First-principles data

| formula | space group | method | remark | result |
|---|---|---|---|---|
| Li3ClI2 | Imm2 | LDA | - | hole eff. mass (directional harmonic avg.) 1.090 m_e |
| O2 Sn1 Zn1 | P63mc | r2SCAN | - | hole eff. mass (directional harmonic avg.) 0.815 m_e |
| Ge1 P4 Si1 Zn2 | I-4 | r2SCAN | - | hole eff. mass (directional harmonic avg.) 0.293 m_e |
| CdHgZnTe3 | Pmm2 | PBEsol | doubtful: the gap is so narrow that the bands may be inverted | hole eff. mass (directional harmonic avg.) 0.060 m_e |
| Ga2 S2 Se3 | Cm | LDA | - | hole eff. mass (directional harmonic avg.) 0.300 m_e; ω_max(Γ) of the simulation cell 346.1 cm^-1 |
| Ba2AgO2F | R-3m | PBEsol | doubtful | hole eff. mass (directional harmonic avg.) 2.816 m_e |
| Br4 K2 Pb1 | C2/m | PBEsol | - | hole eff. mass (directional harmonic avg.) 0.983 m_e; polycrystalline shear modulus in the Voigt-Reuss-Hill approximation 7.19 GPa; Young's modulus E in the Hill approximation 18.34 GPa; VRH Poisson's ratio 0.276; longitudinal sound velocity vl (polycrystalline) 2.385 km s⁻¹ |
| CaBiS3 | C2/m | PBEsol | - | hole eff. mass (directional harmonic avg.) 0.381 m_e |
| RbAuSeS2 | C2/c | r2SCAN | - | hole eff. mass (directional harmonic avg.) 1.355 m_e |
| Be4 Cd2 O1 S1 Te4 | C2 | r2SCAN | doubtful | hole eff. mass (directional harmonic avg.) 0.353 m_e |
| S2 Se1 Te2 Zn5 | Cm | TASK | doubtful | hole eff. mass (directional harmonic avg.) 0.359 m_e |
| K2 S4 Zn1 Zr1 | P2/m | PBEsol | - | hole eff. mass (directional harmonic avg.) 0.567 m_e; polycrystalline shear modulus in the Voigt-Reuss-Hill approximation 20.31 GPa; Young's modulus E in the Hill approximation 53.55 GPa; VRH Poisson's ratio 0.319; longitudinal sound velocity vl (polycrystalline) 4.736 km s⁻¹ |
| S1 Se1 Sn6 Te4 | P3m1 | vdW-DF-cx | doubtful: the gap is so narrow that the bands may be inverted | hole eff. mass (directional harmonic avg.) 0.170 m_e |
| Ge1 Hf1 Ir1 Li1 | F-43m | PBEsol | - | hole eff. mass (directional harmonic avg.) 0.625 m_e; polycrystalline shear modulus in the Voigt-Reuss-Hill approximation 75.57 GPa; Young's modulus E in the Hill approximation 196.9 GPa; elastic stiffness constant C11 224.3 GPa; elastic stiffness constant C12 137.2 GPa |
| Na2YSbTe4 | P2/m | HLE17 | - | hole eff. mass (directional harmonic avg.) 0.416 m_e |
| Ca3 Cl2 I1 In3 S3 | Cm | r2SCAN+rVV10 | - | hole eff. mass (directional harmonic avg.) 0.742 m_e; ω_max(Γ) of the simulation cell 268.4 cm^-1; CaInSCl–CaInSI mixing energy (R3m endmembers as reference) 1.518 meV per atom |
| Hf1 S4 Se4 Sn3 | P3m1 | HSE06+D3(BJ) | doubtful | hole eff. mass (directional harmonic avg.) 0.718 m_e |
| Ca6 S6 Se2 Sn1 | Fm-3m | TPSS | - | hole eff. mass (directional harmonic avg.) 0.538 m_e |
| In2 Lu1 N6 Sc3 | P3m1 | SOGGA | - | hole eff. mass (directional harmonic avg.) 0.405 m_e |
| Hg1 Mg1 S4 Zn2 | R3m | PBEsol | - | hole eff. mass (directional harmonic avg.) 0.398 m_e; polycrystalline shear modulus in the Voigt-Reuss-Hill approximation 23.14 GPa; Young's modulus E in the Hill approximation 62.21 GPa; elastic stiffness constant C11 100.8 GPa; elastic stiffness constant C12 48.21 GPa |
| Ca2 F2 Li2 Se1 Te1 | P4mm | r2SCAN+rVV10 | doubtful | hole eff. mass (directional harmonic avg.) 0.611 m_e |
| Sn3SiO8 | R-3 | r2SCAN | - | hole eff. mass (directional harmonic avg.) 2.144 m_e |
| Al2 Ca1 Te4 | I422 | r2SCAN | - | hole eff. mass (directional harmonic avg.) 0.511 m_e |
| Ba3 S8 Si2 Sr1 | C2 | PBEsol | doubtful | hole eff. mass (directional harmonic avg.) 1.428 m_e |
| ZrAuAl | F-43m | PBEsol+SOC | doubtful: the gap is so narrow that the bands may be inverted | hole eff. mass (directional harmonic avg.) 0.222 m_e |
| Lu1 Na2 S3 Sc1 Se1 | Pm | PBEsol | - | hole eff. mass (directional harmonic avg.) 0.461 m_e; polycrystalline shear modulus in the Voigt-Reuss-Hill approximation 33.52 GPa; Young's modulus E in the Hill approximation 82.41 GPa; VRH Poisson's ratio 0.229; longitudinal sound velocity vl (polycrystalline) 4.688 km s⁻¹ |
| PbZn3S2Se2 | Pm | PBEsol | - | hole eff. mass (directional harmonic avg.) 0.687 m_e |
| As2 Be1 Ge2 P2 Zn1 | P1 | r2SCAN | - | hole eff. mass (directional harmonic avg.) 0.208 m_e; ω_max(Γ) of the simulation cell 553.3 cm^-1; BeGePAs–ZnGePAs mixing energy (Cc endmembers as reference) 9.319 meV per atom |
| Ag1 F1 O4 S1 Zn1 | C2/c | r2SCAN | doubtful | hole eff. mass (directional harmonic avg.) 6.440 m_e |
| Cr3 Rb3 S1 Se5 | Cm | PBEsol | - | hole eff. mass (directional harmonic avg.) 1.814 m_e; polycrystalline shear modulus in the Voigt-Reuss-Hill approximation 29.16 GPa; Young's modulus E in the Hill approximation 73.30 GPa; ω_max(Γ) of the simulation cell 276.3 cm^-1; largest atomic spin magnetic moment 2.915 Bohr magnetons; RbCrSe2–RbCrS2 mixing energy (R3m endmembers as reference) 2.424 meV per atom |
| ScC3O6H3 | R3m | HLE16 | doubtful | hole eff. mass (directional harmonic avg.) 1.933 m_e |
| InAl4P5 | Imm2 | r2SCAN+D3(BJ) | - | hole eff. mass (directional harmonic avg.) 0.467 m_e |